Simulation summary

| formula | space group | case | theory | remark | result |
|---|---|---|---|---|---|
| the reaction cyclo[C(CH2CH3)(O)CHCHCHCH]* → (EtCp)* + O* on Ru(0001) | - | - | RPBE//rev-vdW-DF2 | not checked against measurements | reaction energy for separately adsorbed reactants and products -1.22 eV |
| gaseous TaH3⁺ | - | doublet, cation of: tantalum trihydride | ωB97X-D3(BJ) | - | ω_1 (harmonic, 6 modes in ascending order) 488 cm-1; ω_2 (harmonic, 6 modes in ascending order) 738 cm-1; ω_3 (harmonic, 6 modes in ascending order) 740 cm-1; ω_4 (harmonic, 6 modes in ascending order) 2027 cm-1; ω_5 (harmonic, 6 modes in ascending order) 2027 cm-1; ω_6 (harmonic, 6 modes in ascending order) 2041 cm-1 |
| elemental iron | Im-3m | Fe-site Si impurity at the screw dislocation (b = 1/2⟨111⟩), 1/2⟨111⟩ dislocation, line along ⟨111⟩, one defect every 7.4 Å along the dislocation | RPBE | - | shortest interatomic distance to Si at the core 2.4 angstrom; Löwdin Q(Si), core site -0.71 e; lowest-energy site to core center distance 1.1 angstrom; Voronoi excess volume of its most favourable core site before segregation 4.6 % |
| bare molybdenum(110) | - | reaction MoO2Br2 → MoO2Br* + Br* at a full inhibitor layer of (dimethylamino)trimethylsilane (bound by SiMe3(NMe2) → SiC5H14N* + ½ H2; 2.0 per nm²), less one molecule per cell,, in-plane cell area 1.54 nm² | rev-vdW-DF2//r²SCAN+rVV10 | not checked against measurements; other bonds change too | reaction energy with the products still adsorbed, referenced to the separated reactants -5.35 eV |
| wurtzite AlN with 16.7% Ca and 16.7% Ti on the cation sublattice | - | (0001) film, εxx = εyy = -2%, single SQS cell (Al32Ca8Ti8N48) | DFT-PBEsol | not checked against measurements | a-axis length 3.190 angstrom; unit-cell parameter c 5.189 angstrom |
| O diffusion along the Σ5 (310)[001] symmetric tilt grain boundary in fcc Rh | - | - | RPBE | the same calculation in r2SCAN missed its lab check | Em of interstitial O along [001] 0.62 eV; Em of interstitial O along [1-30] 0.61 eV |
| hydroxyl-terminated monoclinic HfO2(-111) with 2.3 terminal and 2.3 bridged OH per nm² | - | band of the bend of OH bonded to two Hf (mixed with the skeletal bend at OH bonded to two Hf; symmetric Hf-O stretch of OH bonded to two Hf; the 5th highest in wavenumber of 5 such; 2 modes per cell) at the reacting site after the step O-H* + HfCl4 → O-HfCl3* + HCl, 1.3 nm² per periodic cell | DFT-PBEsol | such values missed their lab check in r2SCAN+rVV10; the product may have lower forms; less sure, as it couples to atoms that were held | intensity-weighted average harmonic wavenumber 482 cm-1 |
| aqueous [Ga(C3H6NO2)(H2O)4]²⁺ | - | octahedral, singlet, ligand bound by 1 amine N and 1 carboxyl O; ligand, in any protonation state: L-alaninate | ωB97M-V/SMD//B3LYP-D4 with no outer waters | - | HOMO energy -10.460 eV; lowest virtual orbital energy εL (possibly a diffuse state) 0.224 eV; continuum solvation energy -1077.0 kJ/mol; μ about the COM 24.26 D |